DFT results

A surface Co atom (bonded to 7 Si, and to In of the adsorbate; 0.5 Å below the adsorbate-free surface's top heavy atom) beside intact adsorbed InCl3 on (111)-oriented CoSi2 with a bare surface ending in the atomic planes Si, Co, Si (coverage = 0.91/nm2) was studied in r2SCAN on r2SCAN+rVV10 geometries (remark: at best metastable, as a reacted form is lower), where its Co Bader charge (ground state) equals -1.08 e and its Q_Bader of Co (final state, incl. core-hole charge) equals -0.80 e.
A surface Co atom (bonded to H and 9 Co; level with the adsorbate-free surface's top heavy atom; one of 3 alike) beside the adsorbed product of the step aniline → NHPh* + H* (aniline dissociates at a bond to H) on bare Co(0001) (coverage 1.19 per nm²) was studied in r2SCAN on r2SCAN+rVV10 geometries (remark: the product may have lower forms), where its Co Bader charge (ground state) equals 0.07 e, its Q_Bader of Co (final state, incl. core-hole charge) equals -0.05 e, its ground-state spin moment localized on Co equals 1.80 μ_B, its spin magnetic moment localised on the cobalt site with the core-level vacancy present equals 0.47 μ_B and its initial-state Co 2p3/2 CLS range over like atoms (max − min) equals 0.08 eV.